CoUSiC (P4/nmm)
functional: r²SCAN
6d-projected local density of states at the Fermi level per eV per uranium atom: 0.028
5f-projected local density of states at the Fermi level per eV per uranium atom: 0.34
3d-projected local density of states at the Fermi level per eV per cobalt atom: 0.056
3p-projected local density of states at the Fermi level per eV per silicon atom: 0.013
2p-projected local density of states at the Fermi level per eV per carbon atom: 0.016

GaIr$_4$La$_2$Sb$_3$ (P-4m2)
functional: r²SCAN
5d-projected local density of states at the Fermi level per eV per lanthanum atom: 0.71
4f-projected local density of states at the Fermi level per eV per lanthanum atom: 0.096
5d-projected local density of states at the Fermi level per eV per iridium atom: 0.50
4s-projected local density of states at the Fermi level per eV per gallium atom: 0.052
4p-projected local density of states at the Fermi level per eV per gallium atom: 0.52
5s-projected local density of states at the Fermi level per eV per antimony atom: 0.022

Y2SnBi (Cmcm)
functional: r²SCAN+rVV10
4d-projected local density of states at the Fermi level per eV per yttrium atom: 0.47
5s-projected local density of states at the Fermi level per eV per tin atom: 0.004
5p-projected local density of states at the Fermi level per eV per tin atom: 0.33
6s-projected local density of states at the Fermi level per eV per bismuth atom: 0.001
6p-projected local density of states at the Fermi level per eV per bismuth atom: 0.086

ZnTi$_4$SbN$_2$ (P-6m2)
functional: r²SCAN
3d-projected local density of states at the Fermi level per eV per titanium atom: 1.13
3d-projected local density of states at the Fermi level per eV per zinc atom: 0.010
5s-projected local density of states at the Fermi level per eV per antimony atom: 0.012
5p-projected local density of states at the Fermi level per eV per antimony atom: 0.51
2p-projected local density of states at the Fermi level per eV per nitrogen atom: 0.050

Sn$_3$InSc$_2$ (I4$_1$/amd)
functional: r²SCAN
3d-projected local density of states at the Fermi level per eV per scandium atom: 0.65
5s-projected local density of states at the Fermi level per eV per indium atom: 0.068
5p-projected local density of states at the Fermi level per eV per indium atom: 0.23
5s-projected local density of states at the Fermi level per eV per tin atom: 0.029
5p-projected local density of states at the Fermi level per eV per tin atom: 0.24

MoRh2Zn2 (Cmmm)
functional: r²SCAN
4d-projected local density of states at the Fermi level per eV per molybdenum atom: 0.81
4d-projected local density of states at the Fermi level per eV per rhodium atom: 0.46
3d-projected local density of states at the Fermi level per eV per zinc atom: 0.008

δ-Sb$_2$Te
functional: r²SCAN+rVV10
5s-projected local density of states at the Fermi level per eV per antimony atom: 0.003
5p-projected local density of states at the Fermi level per eV per antimony atom: 0.050
5s-projected local density of states at the Fermi level per eV per tellurium atom: 0.004
5p-projected local density of states at the Fermi level per eV per tellurium atom: 0.034

Ni$_3$Sc$_7$ (P6$_3$mc)
functional: r²SCAN
3d-projected local density of states at the Fermi level per eV per scandium atom: 1.35
3d-projected local density of states at the Fermi level per eV per nickel atom: 0.37

Ga$_2$Cu$_2$Ca$_3$ (Pbcm)
functional: r²SCAN
3d-projected local density of states at the Fermi level per eV per calcium atom: 0.39
3d-projected local density of states at the Fermi level per eV per copper atom: 0.12
4s-projected local density of states at the Fermi level per eV per gallium atom: 0.025
4p-projected local density of states at the Fermi level per eV per gallium atom: 0.71

Pd$_4$Sr$_3$Si$_2$ (C2/m)
functional: r²SCAN
4d-projected local density of states at the Fermi level per eV per strontium atom: 0.38
4d-projected local density of states at the Fermi level per eV per palladium atom: 0.24
3p-projected local density of states at the Fermi level per eV per silicon atom: 0.72

Ni$_4$Ca$_7$Ge$_{13}$ (P4/m)
functional: r²SCAN
3d-projected local density of states at the Fermi level per eV per calcium atom: 0.28
3d-projected local density of states at the Fermi level per eV per nickel atom: 0.52
4s-projected local density of states at the Fermi level per eV per germanium atom: 0.046
4p-projected local density of states at the Fermi level per eV per germanium atom: 0.38

BiCo$_2$Y$_6$ (Immm)
functional: r²SCAN
4d-projected local density of states at the Fermi level per eV per yttrium atom: 0.55
3d-projected local density of states at the Fermi level per eV per cobalt atom: 0.36
6s-projected local density of states at the Fermi level per eV per bismuth atom: 0.016
6p-projected local density of states at the Fermi level per eV per bismuth atom: 0.068

In$_2$AuEu (Cmcm)
functional: r²SCAN
5d-projected local density of states at the Fermi level per eV per europium atom: 0.46
4f-projected local density of states at the Fermi level per eV per europium atom: 0.58
5d-projected local density of states at the Fermi level per eV per gold atom: 0.054
5s-projected local density of states at the Fermi level per eV per indium atom: 0.043
5p-projected local density of states at the Fermi level per eV per indium atom: 0.30

Sn$_4$CoFe (I422)
functional: r²SCAN
3d-projected local density of states at the Fermi level per eV per iron atom: 0.50
3d-projected local density of states at the Fermi level per eV per cobalt atom: 0.94
5s-projected local density of states at the Fermi level per eV per tin atom: 0.061
5p-projected local density of states at the Fermi level per eV per tin atom: 0.19

SrSc4Ag5 (P4/mmm)
functional: r²SCAN
4d-projected local density of states at the Fermi level per eV per strontium atom: 0.70
3d-projected local density of states at the Fermi level per eV per scandium atom: 0.95
4d-projected local density of states at the Fermi level per eV per silver atom: 0.057

Zr$_4$Sb$_3$ (I-43d)
functional: r²SCAN
4d-projected local density of states at the Fermi level per eV per zirconium atom: 1.06
5s-projected local density of states at the Fermi level per eV per antimony atom: 0.015
5p-projected local density of states at the Fermi level per eV per antimony atom: 0.14

Sr2MgIn (P4/mmm)
functional: r²SCAN
4d-projected local density of states at the Fermi level per eV per strontium atom: 0.39
5s-projected local density of states at the Fermi level per eV per indium atom: 0.021
5p-projected local density of states at the Fermi level per eV per indium atom: 0.65

TiZr$_4$Sc$_2$ (R3m)
functional: r²SCAN
3d-projected local density of states at the Fermi level per eV per scandium atom: 0.99
4d-projected local density of states at the Fermi level per eV per zirconium atom: 0.90
3d-projected local density of states at the Fermi level per eV per titanium atom: 0.71

Ba2IrSbN (P4/mmm)
functional: r²SCAN+rVV10
5d-projected local density of states at the Fermi level per eV per barium atom: 0.11
5d-projected local density of states at the Fermi level per eV per iridium atom: 0.48
5s-projected local density of states at the Fermi level per eV per antimony atom: 0.014
5p-projected local density of states at the Fermi level per eV per antimony atom: 0.46
2p-projected local density of states at the Fermi level per eV per nitrogen atom: 0.24

Ag$_3$Te$_2$Se$_4$ (C2/m)
functional: r²SCAN+rVV10
4d-projected local density of states at the Fermi level per eV per silver atom: 0.13
5s-projected local density of states at the Fermi level per eV per tellurium atom: 0.018
5p-projected local density of states at the Fermi level per eV per tellurium atom: 0.36
4p-projected local density of states at the Fermi level per eV per selenium atom: 0.40

Co4GeB (Pnma)
functional: r²SCAN
3d-projected local density of states at the Fermi level per eV per cobalt atom: 0.65
4s-projected local density of states at the Fermi level per eV per germanium atom: 0.021
4p-projected local density of states at the Fermi level per eV per germanium atom: 0.11
2p-projected local density of states at the Fermi level per eV per boron atom: 0.098

IrPuCsO$_6$ (C2/m)
functional: r²SCAN+U
6d-projected local density of states at the Fermi level per eV per plutonium atom: 0.012
5f-projected local density of states at the Fermi level per eV per plutonium atom: 0.15
5d-projected local density of states at the Fermi level per eV per iridium atom: 0.37
2p-projected local density of states at the Fermi level per eV per oxygen atom: 0.085

FeRhPt (Cmcm)
functional: r²SCAN
3d-projected local density of states at the Fermi level per eV per iron atom: 0.53
4d-projected local density of states at the Fermi level per eV per rhodium atom: 0.70
5d-projected local density of states at the Fermi level per eV per platinum atom: 0.40

BiAgCa$_2$ (P4/mmm)
functional: r²SCAN+rVV10
3d-projected local density of states at the Fermi level per eV per calcium atom: 0.16
4d-projected local density of states at the Fermi level per eV per silver atom: 0.015
6s-projected local density of states at the Fermi level per eV per bismuth atom: 0.009
6p-projected local density of states at the Fermi level per eV per bismuth atom: 0.43

Sr2Au7Bi (P-4m2)
functional: r²SCAN
4d-projected local density of states at the Fermi level per eV per strontium atom: 0.28
5d-projected local density of states at the Fermi level per eV per gold atom: 0.072
6s-projected local density of states at the Fermi level per eV per bismuth atom: 0.038
6p-projected local density of states at the Fermi level per eV per bismuth atom: 0.47

AuPt$_4$Ca$_2$Ge$_3$ (P-4m2)
functional: r²SCAN
3d-projected local density of states at the Fermi level per eV per calcium atom: 0.28
5d-projected local density of states at the Fermi level per eV per platinum atom: 0.48
5d-projected local density of states at the Fermi level per eV per gold atom: 0.12
4s-projected local density of states at the Fermi level per eV per germanium atom: 0.049
4p-projected local density of states at the Fermi level per eV per germanium atom: 0.55

Ti6Co2Ir (Immm)
functional: r²SCAN
3d-projected local density of states at the Fermi level per eV per titanium atom: 1.02
3d-projected local density of states at the Fermi level per eV per cobalt atom: 0.47
5d-projected local density of states at the Fermi level per eV per iridium atom: 0.14

YLa$_2$As$_2$ (P4/mbm)
functional: r²SCAN+rVV10
5d-projected local density of states at the Fermi level per eV per lanthanum atom: 0.99
4f-projected local density of states at the Fermi level per eV per lanthanum atom: 0.10
4d-projected local density of states at the Fermi level per eV per yttrium atom: 1.15
4s-projected local density of states at the Fermi level per eV per arsenic atom: 0.010
4p-projected local density of states at the Fermi level per eV per arsenic atom: 0.080

Cd$_2$PtBa (Cmcm)
functional: r²SCAN
5d-projected local density of states at the Fermi level per eV per barium atom: 0.74
5d-projected local density of states at the Fermi level per eV per platinum atom: 0.18
4d-projected local density of states at the Fermi level per eV per cadmium atom: 0.006

Zn$_3$NpP$_3$ (P6$_3$/mmc)
functional: r²SCAN
6d-projected local density of states at the Fermi level per eV per neptunium atom: 0.17
5f-projected local density of states at the Fermi level per eV per neptunium atom: 0.10
3d-projected local density of states at the Fermi level per eV per zinc atom: 0.003
3p-projected local density of states at the Fermi level per eV per phosphorus atom: 0.043

La7Pt2In2 (Imm2)
functional: r²SCAN
5d-projected local density of states at the Fermi level per eV per lanthanum atom: 1.04
4f-projected local density of states at the Fermi level per eV per lanthanum atom: 0.11
5d-projected local density of states at the Fermi level per eV per platinum atom: 0.13
5s-projected local density of states at the Fermi level per eV per indium atom: 0.045
5p-projected local density of states at the Fermi level per eV per indium atom: 0.67

Cu$_6$PdRh (P4/mmm)
functional: r²SCAN
4d-projected local density of states at the Fermi level per eV per rhodium atom: 1.46
4d-projected local density of states at the Fermi level per eV per palladium atom: 0.32
3d-projected local density of states at the Fermi level per eV per copper atom: 0.27